Computed values

- ZrB2 (P6/mmm, no. 191), O at a vacancy trap on the B sublattice, O next to 1 B, including the vacancy's formation, O taken from O2 gas, removed B referred to the pure element: RPBE on rescaled r²SCAN geometries (remark: not checked against measurements) solution energy without ZPE correction 1.82 eV, solution energy with zero-point vibrational energy (ZPVE) evaluated at the r2SCAN level 1.86 eV
- TiAl3 (I4/mmm), P trapped at a vacancy of Al, the lowest of the inequivalent Al sites, P next to 4 Ti and 8 Al, including the vacancy's formation, P taken from PH3 with release of H2, removed Al referred to the pure element: PBEsol on rescaled r²SCAN geometries (remark: not checked against measurements) solution energy without ZPE correction -0.77 eV, solution energy with zero-point vibrational energy (ZPVE) evaluated at the r2SCAN level -0.96 eV
- interstitial Mg in amorphous W39Si23N38, relaxed from the largest voids, mean over sites: RPBE on r²SCAN geometries (remark: not checked against measurements; a learned potential made the glass; the glass settled further at some sites) solution energy referenced to bulk Mg -0.83 eV
- NbSi2 (P6222), interstitial Mg: RPBE on r²SCAN geometries (remark: not checked against measurements; it pushes an atom of Si off its site) solution energy of Mg relative to bulk Mg 4.42 eV
- ZrSi2 (Cmcm, no. 63), Ar_i, most stable site, Ar takes a site of Si and pushes that atom out, Ar next to 2 Zr and 7 Si, host Si displaced off the lattice sites, Ar taken from Ar gas: DFT (r2SCAN) (remark: not checked against measurements) solution energy without ZPE correction 8.16 eV, heat of solution with zero-point correction 8.21 eV
- interstitial La in amorphous TaC, relaxed from the largest voids, mean over sites: DFT (r2SCAN) (remark: not checked against measurements; a learned potential made the glass; an estimate, as the glass settled further at some sites; the glass settled further at some sites) solution energy referenced to bulk La -0.18 eV
- ZrC (Fm-3m, no. 225), Mg_Zr, rich limits set by the pure elements or spontaneous vacancies, ignoring other compounds: DFT (r2SCAN) (remark: not checked against measurements) Mg impurity formation energy in the Zr-rich limit, referenced to bulk Mg 3.64 eV, Mg impurity formation energy in the C-rich limit, referenced to bulk Mg 2.50 eV
- Ni2Al3 (P-3m1, no. 164), In_Ni: PBEsol on r²SCAN geometries (remark: not checked against measurements) solution energy of In relative to bulk In and bulk Ni 2.84 eV
- RuSi (Pm-3m), Cu on Si's site, rich limits set by the pure elements or spontaneous vacancies, ignoring other compounds: DFT (r2SCAN) (remark: not checked against measurements; may not be converged with the cell's size) Cu impurity formation energy in the Ru-rich limit, referenced to bulk Cu 0.33 eV, Cu impurity formation energy in the Si-rich limit, referenced to bulk Cu 0.60 eV
- Nb2N (P-31m, no. 162), Os_Nb, rich limits set by the pure elements or spontaneous vacancies, ignoring other compounds: RPBE on r²SCAN geometries (remark: not checked against measurements) Os impurity formation energy in the Nb-rich limit, referenced to bulk Os 2.56 eV, Os impurity formation energy in the N-rich limit, referenced to bulk Os 1.34 eV
- Ta2N (P-31m, no. 162), Rh_N, the lowest of the inequivalent sites, rich limits set by the pure elements or spontaneous vacancies, ignoring other compounds: DFT (r2SCAN) (remark: not checked against measurements) Rh impurity formation energy in the Ta-rich limit, referenced to bulk Rh 3.82 eV, Rh impurity formation energy in the N-rich limit, referenced to bulk Rh 6.91 eV
- interstitial W impurity in hydrogenated silicon carbonitride dielectric (amorphous SiCN:H, [H] = 21 at.%), charge +3, Fermi level at mid-gap, mean over cells' lowest sites: DFT (r2SCAN) (remark: not checked against measurements; the glass is a bond-switching model; the guest binds to a flaw of the glass in some cells; the glass settled further in some cells) solution energy referenced to bulk W 4.63 eV, incorporation energy relative to an isolated W atom -3.30 eV
- OsAl (Pm-3m, no. 221), Pt_Os: DFT (r2SCAN) (remark: not checked against measurements) solution energy of Pt relative to bulk Pt and bulk Os -1.70 eV
- MoC (P-6m2, no. 187), interstitial vanadium: DFT (r2SCAN) (remark: not checked against measurements) solution energy of V relative to bulk V 6.47 eV
- Ta2C (P-3m1), Ga on C's site: RPBE on r²SCAN geometries (remark: not checked against measurements) solution energy of Ga relative to bulk Ga and diamond 5.66 eV
- interstitial Bi in amorphous TaC, relaxed from the largest voids, mean over sites: RPBE on r²SCAN geometries (remark: not checked against measurements; a learned potential made the glass; the glass settled further at some sites) solution energy referenced to bulk Bi 2.52 eV